DFT results

When Na2IrSiO6 [P21/c] is calculated with HSE06, the largest site-resolved magnetic moment is 1.10 μB, the magnetisation μ_0M is 0.00 T and the energy by which FM order is favored over the best competing order is -97 meV per magnetic atom. We ran r2SCAN on Ge2MnPd [Cmc21] (remark: the magnetic order is undecided) and found that its largest site-resolved magnetic moment is 4.01 μB, its magnetisation μ_0M is 0.62 T, its modulus of the electron spin polarization P(E_F) is 12 % and its energy by which FM order is favored over the best competing order is 0.0 meV per magnetic atom. We ran r2SCAN on Co4Mn2Si [R-3m] (remark: the magnetic order is undecided) and found that its largest site-resolved magnetic moment is 3.20 μB, its magnetisation μ_0M is 0.00 T, its modulus of the electron spin polarization P(E_F) is 0.00 % and its energy by which FM order is favored over the best competing order is -1 meV per magnetic atom. We ran r2SCAN+U on Fe2VO5 [P21/c] and found that its largest site-resolved magnetic moment is 3.94 μB, its magnetisation μ_0M is 0.00 T and its energy by which FM order is favored over the best competing order is -73 meV per magnetic atom. When Fe5P3Y [Pnma] is calculated with r2SCAN, the largest site-resolved magnetic moment is 2.91 μB, the magnetisation μ_0M is 0.00 T, the modulus of the electron spin polarization P(E_F) is 0.00 % and the energy by which FM order is favored over the best competing order is -53 meV per magnetic atom. We ran r2SCAN+rVV10 on BaZrNbSe5 [P-1] (remark: the magnetic order is undecided) and found that its largest site-resolved magnetic moment is 0.54 μB, its magnetisation μ_0M is 0.00 T, its modulus of the electron spin polarization P(E_F) is 0.00 % and its energy by which FM order is favored over the best competing order is -2 meV per magnetic atom. We ran r2SCAN+U on LaMnF6 [P21/c] and found that its largest site-resolved magnetic moment is 3.25 μB, its magnetisation μ_0M is 0.00 T and its energy by which FM order is favored over the best competing order is -15 meV per magnetic atom. When ScFeSi [P-62m] is calculated with r2SCAN, the largest site-resolved magnetic moment is 2.66 μB, the magnetisation μ_0M is 0.00 T, the modulus of the electron spin polarization P(E_F) is 0.00 % and the energy by which FM order is favored over the best competing order is -35 meV per magnetic atom. We ran r2SCAN+U on BaFeO2 [P3121] and found that its largest site-resolved magnetic moment is 3.13 μB, its magnetisation μ_0M is 0.00 T and its energy by which FM order is favored over the best competing order is -45 meV per magnetic atom. We ran HSE06+D3 on BrHMn3Te2 [P2221] and found that its largest site-resolved magnetic moment is 4.32 μB and its magnetisation μ_0M is 0.00 T. When CuMn2O5Sr [Pnma] is calculated with r2SCAN, the largest site-resolved magnetic moment is 3.13 μB, the magnetisation μ_0M is 0.00 T and the energy by which FM order is favored over the best competing order is -76 meV per magnetic atom. We ran r2SCAN+rVV10 on Fe4SnSe3S2 [Cmcm] and found that its largest site-resolved magnetic moment is 3.07 μB, its magnetisation μ_0M is 0.00 T, its modulus of the electron spin polarization P(E_F) is 0.00 % and its energy by which FM order is favored over the best competing order is -327 meV per magnetic atom. We ran r2SCAN on Lu2MoFe3 [P63/mmc] and found that its largest site-resolved magnetic moment is 2.49 μB, its magnetisation μ_0M is 0.00 T, its modulus of the electron spin polarization P(E_F) is 0.00 % and its energy by which FM order is favored over the best competing order is -88 meV per magnetic atom. When CsH6IrMn [P212121] is calculated with r2SCAN, the largest site-resolved magnetic moment is 3.88 μB, the magnetisation μ_0M is 0.00 T and the energy by which FM order is favored over the best competing order is -22 meV per magnetic atom. When Cr2O6Ti [P42/mnm] is calculated with r2SCAN+U, the largest site-resolved magnetic moment is 1.88 μB, the magnetisation μ_0M is 0.53 T, the modulus of the electron spin polarization P(E_F) is 100 % and the energy by which FM order is favored over the best competing order is 52 meV per magnetic atom. We ran HSE06 on sodium nickel phosphate [Fdd2] and found that its largest site-resolved magnetic moment is 1.74 μB, its magnetisation μ_0M is 0.00 T and its energy by which FM order is favored over the best competing order is -6 meV per magnetic atom. We ran r2SCAN on K3Rh2 [P3] (remark: the magnetic order is undecided) and found that its largest site-resolved magnetic moment is 0.14 μB, its magnetisation μ_0M is 0.00 T, its modulus of the electron spin polarization P(E_F) is 0.00 % and its energy by which FM order is favored over the best competing order is 0.0 meV per magnetic atom. We ran r2SCAN+U on CrO6Sc2Zn [P-1] and found that its largest site-resolved magnetic moment is 1.70 μB, its magnetisation μ_0M is 0.21 T and its energy by which FM order is favored over the best competing order is 3 meV per magnetic atom. We ran r2SCAN on CrH4V [P4/mmm] and found that its largest site-resolved magnetic moment is 2.14 μB, its magnetisation μ_0M is 0.00 T and its modulus of the electron spin polarization P(E_F) is 0.00 %. We ran r2SCAN+rVV10 on MnVSe3F [R-3m] (remark: the magnetic order is undecided) and found that its largest site-resolved magnetic moment is 4.28 μB, its magnetisation μ_0M is 0.53 T, its modulus of the electron spin polarization P(E_F) is 80 % and its energy by which FM order is favored over the best competing order is 0.0 meV per magnetic atom. When Cu2Ga2O5 [Pna21] is calculated with r2SCAN, the largest site-resolved magnetic moment is 0.65 μB, the magnetisation μ_0M is 0.00 T and the energy by which FM order is favored over the best competing order is -2 meV per magnetic atom. We ran r2SCAN on Sr2FeAuS4 [Pmc21] and found that its largest site-resolved magnetic moment is 3.56 μB, its magnetisation μ_0M is 0.00 T and its energy by which FM order is favored over the best competing order is -220.5 meV per magnetic atom. We ran r2SCAN+U on orthorhombic chromium vanadate [Cmcm] and found that its largest site-resolved magnetic moment is 2.38 μB, its magnetisation μ_0M is 0.00 T and its energy by which FM order is favored over the best competing order is -8 meV per magnetic atom. In the lab, CrVO4 (Cmcm) shows an ordered moment of 2.1 μB (CrVO4 type, for Cr, neutron diffraction). We ran PBEsol on Mn2MoIn [Fm-3m] and found that its largest site-resolved magnetic moment is 1.82 μB, its magnetisation μ_0M is 0.21 T, its modulus of the electron spin polarization P(E_F) is 48 % and its energy by which FM order is favored over the best competing order is 11 meV per magnetic atom.